First-principles data

With DFT-r2SCAN, we obtain for Pt substituting for Cu in Nb4CuSi (P4/mcc) (1 in 4) a substitution energy E$_{sub}$ of -1.48 eV.
With DFT-r2SCAN, we obtain for an Ir$_{\mathrm{Co}}$ center in SrCo$_{2}$PAs (I4mm) (1 in 10) (remark: doubtful) a substitution energy E$_{sub}$ of -0.21 eV.
With DFT-r2SCAN, we obtain for a Lu$_{\mathrm{Sc}}$ center in ScIrRh$_{6}$ (Fm$\bar{3}$m) (1 in 4) a substitution energy E$_{sub}$ of 0.48 eV.
With DFT-r2SCAN, we obtain for vanadium at the manganese position in MnPtNi$_{2}$N (P4/mmm) (1 in 8) a substitution energy E$_{sub}$ of -0.57 eV.
With DFT-r2SCAN, we obtain for a Pb$_{\mathrm{Al}}$ center in ordered Ga$_{0.75}$Al$_{0.25}$P (C222$_{1}$) (1 in 8) a substitution energy E$_{sub}$ of 3.01 eV.
With DFT-PBEsol, we obtain for B substituting for C (next to 3 Hf and 3 Zr) in Hf2Zr3C2N3 (R3m) (1 in 8) (remark: doubtful) a substitution energy E$_{sub}$ of 1.18 eV.
With r2SCAN+rVV10, we obtain for a Si$_{\mathrm{P}}$ center in LiMnPO$_{5}$ (P$\bar{1}$) (1 in 4) a substitution energy E$_{sub}$ of 0.53 eV.
With DFT-r2SCAN, we obtain for a Si$_{\mathrm{P}}$ center in ordered In$_{0.25}$Ga$_{0.5}$Al$_{0.25}$P (I$\bar{4}$) (1 in 16) (remark: doubtful) a substitution energy E$_{sub}$ of 2.15 eV.
Calculations on a Hg$_{\mathrm{Al}}$ center (12-fold site) in Au$_{7}$Al$_{5}$ (C2/m) (1 in 15) with DFT-PBEsol yield a substitution energy E$_{sub}$ of 1.13 eV.
With DFT-PBEsol, we obtain for a C$_{\mathrm{N}}$ center (next to 4 Sc and 2 Y) in ordered YSc$_{2.5}$Al$_{0.5}$N$_{4}$ (C2/m) (1 in 16) a substitution energy E$_{sub}$ of 4.12 eV.
With OFR2, we obtain for an Ir$_{\mathrm{Pt}}$ center (site 3 of 4) in Mg$_{2}$RuPt$_{9}$ (P4/mmm) (1 in 18) (remark: doubtful: it includes the strain energy of another functional's geometry) a substitution energy E$_{sub}$ of 0.69 eV.
With OFR2, we obtain for a Zr$_{\mathrm{Ti}}$ center in ordered Hf$_{0.5}$Ti$_{0.5}$Ir$_{2}$Zn (P4/mmm) (1 in 4) (remark: doubtful: it includes the strain energy of another functional's geometry) a substitution energy E$_{sub}$ of 0.28 eV.
With DFT-r2SCAN, we obtain for an In$_{\mathrm{Se}}$ center in plumboselite (Pb$_{3}$SeO$_{5}$) (1 in 4) (remark: doubtful: it includes the strain energy of another functional's geometry) a substitution energy E$_{sub}$ of 0.54 eV.
Calculations on an Y$_{\mathrm{La}}$ center in LaPdZn (P31m) (1 in 9) with BEEF-vdW (remark: doubtful: it includes the strain energy of another functional's geometry) yield a substitution energy E$_{sub}$ of 0.00 eV.
Calculations on Bi substituting for Ir in LaIrSiN (P4/nmm) (1 in 8) with vdW-DF-cx (remark: doubtful: it includes the strain energy of another functional's geometry) yield a substitution energy E$_{sub}$ of 4.95 eV.
Calculations on Sb substituting for P in CsRbCd2P2 (P-3m1) (1 in 8) with SevenNet-l3i5+D3(BJ) (machine-learned potential) yield a substitution energy E$_{sub}$ of -0.03 eV.
With vdW-DF-C09, we obtain for As substituting for Ga in InGaZnO4 (R3m) (1 in 4) (remark: doubtful: it includes the strain energy of another functional's geometry) a substitution energy E$_{sub}$ of 3.51 eV.
Calculations on a Cl$_{\mathrm{S}}$ center (site 5 of 5) in Pb$_{2}$Sn$_{2}$HgS$_{5}$ (Cm) (1 in 15) with DFT (LDA) (remark: doubtful: it includes the strain energy of another functional's geometry) yield a substitution energy E$_{sub}$ of -0.11 eV.
With DFT-r2SCAN, we obtain for a Br$_{\mathrm{Se}}$ center in CaLaSe$_{2}$ (I4$_{1}$/amd) (1 in 16) a substitution energy E$_{sub}$ of 1.31 eV.
Calculations on Pt substituting for Ni in Ru3NiAl4 (I4/mmm) (1 in 4) with DFT-r2SCAN yield a substitution energy E$_{sub}$ of -1.11 eV.
With DFT-PBEsol, we obtain for a Hf$_{\mathrm{Zr}}$ center in Zr$_{4}$Nb$_{2}$C$_{3}$N$_{3}$ (C2/m) (1 in 12) a substitution energy E$_{sub}$ of -0.06 eV.
Calculations on a Si$_{\mathrm{P}}$ center (site 3 of 3) in In$_{2}$NP (Cm) (1 in 9) with DFT-HSE06 yield a substitution energy E$_{sub}$ of 2.16 eV.
Calculations on a Sb$_{\mathrm{Sn}}$ center in NbMoSn$_{4}$ (I4/mcm) (1 in 16) with DFT-r2SCAN yield a substitution energy E$_{sub}$ of -0.20 eV.
Calculations on a Ti$_{\mathrm{In}}$ center (site 1 of 2) in bixbyite In$_{2}$O$_{3}$ (1 in 16) with r2SCAN+D3(BJ)-ATM yield a substitution energy E$_{sub}$ of -3.10 eV.
Calculations on a Cd$_{\mathrm{Al}}$ center (site 2 of 2) in ordered Ga$_{0.4}$Al$_{0.6}$N (Imm2) (1 in 15) with DFT-r2SCAN yield a substitution energy E$_{sub}$ of 6.21 eV.
Calculations on a Si$_{\mathrm{As}}$ center in InAl$_{2}$P$_{2}$As (P6$_{3}$mc) (1 in 8) with DFT-HSE06 (remark: doubtful: it includes the strain energy of another functional's geometry) yield a substitution energy E$_{sub}$ of 1.81 eV.
Calculations on a Sb$_{\mathrm{Sn}}$ center (4-fold site) in ordered SnGe$_{0.5}$Si$_{1.5}$N$_{4}$ (R3m) (1 in 4) with DFT-PBEsol yield a substitution energy E$_{sub}$ of 1.97 eV.
With DFT-r2SCAN, we obtain for a Cu$_{\mathrm{Ni}}$ center in RhNiSi$_{2}$ (P4mm) (1 in 8) a substitution energy E$_{sub}$ of 0.67 eV.
Calculations on Na substituting for Zr (8-fold site) in ZrNiCuAl (P-6m2) (1 in 8) with DFT-PBEsol yield a substitution energy E$_{sub}$ of 2.60 eV.
Calculations on a Li$_{\mathrm{Au}}$ center in SrMgAu$_{2}$Ge$_{2}$ (C2/m) (1 in 8) with PET-MAD-S 1.6 (machine-learned potential) yield a substitution energy E$_{sub}$ of 0.09 eV.
Calculations on a Mn$_{\mathrm{V}}$ center in CaVB$_{4}$ (P6/mmm) (1 in 4) with DFT-r2SCAN yield a substitution energy E$_{sub}$ of 2.26 eV.
With DFT-r2SCAN, we obtain for an O$_{\mathrm{N}}$ center (next to 2 Hf, 2 Ti and 2 Zr) in ordered Hf$_{0.5}$ZrTi$_{0.5}$N (Amm2) (1 in 8) a substitution energy E$_{sub}$ of -1.54 eV.